Computed values

* KCaF3 [Pnma]: GGA-PBE ρ 2.62 g/cm^3, energy above the lowest-energy combination of other phases -18 meV atom⁻¹, cohesive energy per atom 4.71 eV per atom; vs measured: KCaF3 (Pnma): density = 2.67 g/cm³ (single crystal, laser host, lightly Yb-doped)
* Li2Tl [Cmcm]: GGA-PBE ρ 6.21 g/cm^3, energy above the lowest-energy combination of other phases -5 meV atom⁻¹, cohesive energy per atom 1.98 eV per atom, density of states at the Fermi level 0.29 per eV per atom
* LuCo5 [P6/mmm]: r²SCAN ρ 9.72 g/cm^3, cohesive energy per atom 4.76 eV per atom, density of states at the Fermi level 1.29 per eV per atom
* Fe<sub>3</sub>Na<sub>2</sub>Cl<sub>8</sub> [R-3m, No. 166]: r²SCAN ρ 2.79 g/cm^3, energy above the lowest-energy combination of other phases 2 meV atom⁻¹, cohesive energy per atom 3.45 eV per atom
* Ni2AsO6 [P312]: r²SCAN+U ρ 5.67 g/cm^3, density of states at the Fermi level 0.36 per eV per atom
* CsScI3 [P63/mmc]: r²SCAN+rVV10 ρ 4.69 g/cm^3, energy above the lowest-energy combination of other phases -7 meV atom⁻¹, cohesive energy per atom 3.38 eV per atom, density of states at the Fermi level 0.42 per eV per atom
* KBOS [C2, No. 5]: GGA-PBE ρ 1.71 g/cm^3, cohesive energy per atom 4.93 eV per atom
* ScZnNaF<sub>6</sub> [P4<sub>2</sub>nm, No. 102]: r²SCAN ρ 3.58 g/cm^3, cohesive energy per atom 4.75 eV per atom
* CuGdLaO<sub>4</sub> [I4mm, No. 107]: r²SCAN ρ 7.42 g/cm^3, energy above the lowest-energy combination of other phases 6 meV atom⁻¹, cohesive energy per atom 6.18 eV per atom
* PdRhEu<sub>2</sub> [Amm2, No. 38]: r²SCAN ρ 9.02 g/cm^3, energy above the lowest-energy combination of other phases 63 meV atom⁻¹, cohesive energy per atom 3.99 eV per atom, density of states at the Fermi level 1.88 per eV per atom
* Ni<sub>6</sub>NbTi [P6<sub>3</sub>/mmc, No. 194]: r²SCAN ρ 8.71 g/cm^3, energy above the lowest-energy combination of other phases 47 meV atom⁻¹, cohesive energy per atom 5.21 eV per atom, density of states at the Fermi level 0.43 per eV per atom
* Mn<sub>2</sub>CuO<sub>4</sub> [Imma, No. 74]: r²SCAN ρ 5.32 g/cm^3, energy above the lowest-energy combination of other phases 58 meV atom⁻¹, cohesive energy per atom 4.77 eV per atom; vs measured: Mn2CuO4 (Fd-3m): density = 5270 kg/m³, or 5.27 g/cm³
* Ba<sub>4</sub>O<sub>3</sub>I<sub>2</sub> [Ibam, No. 72]: r²SCAN ρ 4.95 g/cm^3, energy above the lowest-energy combination of other phases -22 meV atom⁻¹, cohesive energy per atom 4.76 eV per atom
* TiRh6B3 [P63mc]: r²SCAN ρ 9.83 g/cm^3, energy above the lowest-energy combination of other phases 47 meV atom⁻¹, cohesive energy per atom 6.10 eV per atom, density of states at the Fermi level 0.74 per eV per atom
* BiAuF6 [C2/c]: r²SCAN ρ 7.17 g/cm^3, energy above the lowest-energy combination of other phases 45 meV atom⁻¹, cohesive energy per atom 3.23 eV per atom
* MgHoHO<sub>2</sub> [R3m, No. 160]: r²SCAN ρ 5.84 g/cm^3, energy above the lowest-energy combination of other phases 158 meV atom⁻¹
* Pb<sub>4</sub>O<sub>13</sub>S<sub>3</sub> [I-4, No. 82]: GGA-PBE ρ 6.33 g/cm^3, energy above the lowest-energy combination of other phases 77 meV atom⁻¹, cohesive energy per atom 4.42 eV per atom
* Ni<sub>2</sub>Si [P-62m, No. 189]: GGA-PBE ρ 7.25 g/cm^3, energy above the lowest-energy combination of other phases -43 meV atom⁻¹, cohesive energy per atom 5.24 eV per atom, density of states at the Fermi level 0.33 per eV per atom; vs measured: Ni2Si (Pnma): density = 7.4 g/cm³ (300 K)
* CdBiKO<sub>4</sub> [P2<sub>1</sub>/m, No. 11]: r²SCAN+rVV10 ρ 5.89 g/cm^3, energy above the lowest-energy combination of other phases 26 meV atom⁻¹, cohesive energy per atom 3.62 eV per atom
* PtCuSr<sub>2</sub>O<sub>6</sub> [I4/m, No. 87]: r²SCAN ρ 7.25 g/cm^3, energy above the lowest-energy combination of other phases 58 meV atom⁻¹, cohesive energy per atom 4.65 eV per atom, density of states at the Fermi level 0.38 per eV per atom
* PF<sub>3</sub> [Pnma, No. 62]: r²SCAN+D4 ρ 2.13 g/cm^3, energy above the lowest-energy combination of other phases 39 meV atom⁻¹
* CuAu-ordered GaSb<sub>0.5</sub>As<sub>0.5</sub>: r²SCAN+rVV10 ρ 5.49 g/cm^3, energy above the lowest-energy combination of other phases 35 meV atom⁻¹, cohesive energy per atom 3.27 eV per atom
* PtCo<sub>4</sub>P [P3m1, No. 156]: r²SCAN ρ 10.94 g/cm^3, energy above the lowest-energy combination of other phases 226 meV atom⁻¹, cohesive energy per atom 4.73 eV per atom, density of states at the Fermi level 0.75 per eV per atom
* Fe<sub>4</sub>BiAc<sub>3</sub>O<sub>12</sub> [Pm, No. 6]: r²SCAN+U ρ 8.54 g/cm^3, energy above the lowest-energy combination of other phases 9 meV atom⁻¹